At the r2SCAN+rVV10 level, BaTiO₃ in the perovskite structure with 1 Ca and 1 Zr substituting for Ba and Ti, respectively, per 8 f.u. (single SQS, zero stress, space group R3m) (remark: not checked against measurements) shows an average distance from Zr to its bonded neighbors of 2.084 Å, a shortest Zr–ligand distance of 2.056 Å, an effective co-ordination number of zirconium of 6, a maximum zirconium offset with respect to its site in the ideal structure of 0.08 Å and a maximum oxygen offset with respect to its site in the ideal structure of 0.09 Å.